Computed values

formula & symmetry & case & method & result & expt. \\
\hline
MnCoNa$_2$O$_4$ & Imma & - & r2SCAN & net spin moment 0.00 μB per atom & - \\
Mn$_2$Rb$_3$P$_2$Cl & I4mm & - & r2SCAN+rVV10 & E$_{form}$ -1.02 eV per atom & - \\
Cr$_2$Mg$_3$Si$_3$O$_{12}$ & Ia$\bar{3}$d & - & r2SCAN+U & crystallographic density D$_x$ 3.85 g/cm^3; formation energy ΔE$_{cp}$ relative to the most competing phases 49 meV/atom & density = 3.852 g/cm³ (knorringite, 298 K) \\
FeCo$_2$Cl$_6$ & Pnnm & - & r2SCAN+U+rVV10 & E$_{form}$ -1.08 eV per atom & - \\
B9O13Cl & C2 & - & r2SCAN+rVV10 & rigidity modulus 33 GPa; E 78 GPa & - \\
VTiN$_2$ & I4$_1$/amd & without spin polarization & r2SCAN & crystallographic density D$_x$ 5.82 g/cm^3; cohesive energy 6.28 eV per atom; electronic DOS g(E$_F$) 0.65 per eV per atom & - \\
Na2UO4 & Cmmm & - & r2SCAN & optical dielectric constant calculated with r2SCAN 3.08 & - \\
Hg3Ni2Te2F6 & P-3m1 & - & r2SCAN & volume per atom 19.1 Å³/atom & - \\